Simulation summary

Formula  System  Functional  Remark  ICOHP(N-Ge), mean for added N bonded to 3 Ge [eV]  Mean N-Ge bond order (ICOBI) for added N bonded to 3 Ge
initially clean Ge(100)-p(2×2) with buckled dimers after adsorption of 12.5 N atoms per nm²  1.28 nm² cell  r²SCAN+rVV10  a rebuilt layer, which a real surface needn't reach; from a provisional projection  -6.81  0.86